DFT results

Within optB86b-vdW, In2S3 bilayer (α-In2Se3 type) with the upper layer fourfold side down on the lower layer fourfold side up, sliding from AcBbA BcCaB to AcBbA CaAbC (compressive normal stress of 1 GPa across the layers, letters run bottom to top, capital letters denote anions) (remark: not checked against measurements; a layer's own planes slip at some shifts, so it may keep its form only by symmetry) is found to have a shear domain-wall energy per unit length in the FK model of 0.834 eV/nm, a tensile-type domain boundary energy (Frenkel-Kontorova) of 1.477 eV/nm and a width of a tensile domain wall in the Frenkel–Kontorova model of 5.08 nm.
a parallel WGe2N4 bilayer sliding from AbBcBbA BcCaCcB to AbBcBbA CaAbAaC stacking (atomic planes listed from the bottom, A/B/C for anions and a/b/c for cations) was studied in rev-vdW-DF2 (remark: not checked against measurements), where its shear domain-wall energy per unit length in the FK model equals 1.553 eV/nm, its tensile-type domain boundary energy (Frenkel-Kontorova) equals 2.635 eV/nm and its width of a tensile domain wall in the Frenkel–Kontorova model equals 10.95 nm.
Within rev-vdW-DF2, 2L-MgBr2 (antiparallel, AbC AcB → AbC BaC sliding) (atomic planes listed from the bottom, A/B/C for anions and a/b/c for cations) (remark: not checked against measurements; sensitive to the choice of valence shells) is found to have a shear domain-wall energy per unit length in the FK model of 0.400 eV/nm, a tensile-type domain boundary energy (Frenkel-Kontorova) of 0.653 eV/nm and a width of a tensile domain wall in the Frenkel–Kontorova model of 5.77 nm.